| Compound | Space group | System | Method | Remark | Result |
|---|---|---|---|---|---|
| amorphous form of InGaZnO₄ | - | O atom (bonded to 1 In and 2 Ga; 3.05 Å from the defect) at an O vacancy (charge +2; the missing O was bonded to 1 In, 1 Ga and 2 Zn; nearest metals Ga at 2.0 Å, Zn at 2.1 Å, Zn at 2.2 Å, In at 2.4 Å and Ga at 3.5 Å) | LAK on r²SCAN geometries | such values missed their lab check; a learned potential made the glass | C_Q (e²qQ/h) of ¹⁷O 4.64 MHz |
| 1,5-cyclooctadiene adsorbed on α-cristobalite SiO2(101) with 4.9 single silanols per nm² | - | coverage 0.61 per nm², intact | r²SCAN+rVV10 | this method missed its lab check | ΔE_ads (negative means binding) -0.76 eV |
| W | Pm3̄n | Co diffusing interstitially | RPBE on r²SCAN geometries | not checked against measurements | highest saddle-point energy along the Co diffusion path relative to bulk Co 5.08 eV |
| reaction of 1 mol of MoCl₅ gas with 5/2 mol of Al(CH₃)₃ gas yielding 1 mol of solid Mo, 5/2 mol of Al(CH₃)₂Cl gas and 5/2 mol of CH₃Cl gas | - | - | RPBE//rev-vdW-DF2 | this method missed its lab check, putting depositions too far uphill | reaction energy (electronic) -1.81 eV; free energy change of the reaction at 200 °C, 1 bar of each gas -2.56 eV; free energy change of the reaction at 300 °C, 1 bar of each gas -2.73 eV; free energy change of the reaction at 400 °C, 1 bar of each gas -2.89 eV |
| gas-phase reaction InF3(OMe2) → InF3 + Me2O | - | - | a collision-limit estimate on CCSD(T)//PBE0-D3(BJ) | not checked against measurements | log10 of the upper limit to the high-pressure-limit rate constant (s⁻¹) at 200 °C 4.1; log10 of the upper limit to the high-pressure-limit rate constant (s⁻¹) at 300 °C 6.4; log10 of the upper limit to the high-pressure-limit rate constant (s⁻¹) at 400 °C 8.0 |
| vacant O site near the boundary between non-crystalline Al₂O₃ and non-crystalline InGa₃Zn₂O₈ | - | 5.2 Å into the amorphous Al2O3 from interface 1, total charge +1, reaction: H in the O vacancy → the vacancy + H on a nearby anion | r2SCAN | one path at one site in one model; not checked against measurements | ETS − EIS 2.49 eV; activation energy of the reverse reaction 0.05 eV; energy of the final state relative to the initial state 2.45 eV |
| 4H-SiC | P6₃mc | N in an interstitial position (Nᵢ), net spin 0 μB at charge +1 and 1 μB at charge 0 | DD-r²SCAN | such values missed their lab check | lattice relaxation energy in charge state +1, starting from the relaxed structure of charge state 0 0.45 eV; Huang–Rhys S of the final charge state +1 after a vertical transition at the geometry of charge state 0 5.6; effective phonon energy at charge +1, +1/0 configuration coordinate 73 meV; lattice relaxation energy in charge state 0, starting from the relaxed structure of charge state +1 0.49 eV; Huang–Rhys S of the final charge state 0 after a vertical transition at the geometry of charge state +1 5.8; effective phonon energy at charge 0, +1/0 configuration coordinate 78 meV |
| Pd2Al3 | P-3m1 | Al vacancy, site of multiplicity 2 and symmetry 3m. | RPBE + dilute-defect thermodynamics with r²SCAN vibrations | the same calculation in r2SCAN missed its lab check on diffusion in compounds | base-10 logarithm of the equilibrium number of defects per lattice site at 400 °C in the stoichiometric compound -15.1; log10 ceq (per lattice site) at 400 °C, Al-rich by 0.2 at.% -15.5; log10 ceq (per lattice site) at 400 °C, Pd-rich by 0.2 at.% -14.6 |
| gaseous SiCl2(NMe2)2 | - | name: dichlorobis(dimethylamino)silane | ωB97X-D3(BJ) | - | zero point energy (ZPE) 4.664 eV |
| bare, unpassivated (0001) surface of the α polymorph of Al₂O₃ | - | surface Al atom (bonded to 3 O, and to F of the adsorbate; 0.4 Å above the adsorbate-free surface's top heavy atom; one of 2 alike) beside reacted NF3 (split into NO (with O from the slab, with no bond to the surface) and 3 × F (on Al)), coverage 0.73 per nm² | r²SCAN on r²SCAN+rVV10 geometries | other products may be lower | ground-state q_Bader(Al) 2.49 e; Q_Bader of Al (final state, incl. core-hole charge) 3.00 e; range (max − min) of Al 2p3/2 shifts over like atoms in the initial-state approximation 0.26 eV |
| baddeleyite-type HfO₂ | - | C in an interstitial position (Cᵢ), charge -1, spin 1/2, about C1 symmetry, nucleus: C with 1 O at 1.43 Å and 3 Hf at 2.17 to 2.51 Å, part of the defect and with the most spin | HSE06 | this charge is never the stable one | principal ¹³C hyperfine coupling constant of smallest magnitude -11.3 MHz; middle principal component of the carbon-13 HFC tensor (ordered by magnitude) -17.3 MHz; largest-magnitude principal component of the carbon-13 HFC tensor 155 MHz; core contribution to A_iso(¹³C) -63.8 MHz |
| elementary step *AlH₃F + *RuF₄ → *RuHF₄ + *AlH₂F on the Ru(0001) surface | - | - | r²SCAN+rVV10//rev-vdW-DF2 | this method puts whole depositions too far uphill | energy change of the surface reaction, each species adsorbed on its own 0.51 eV |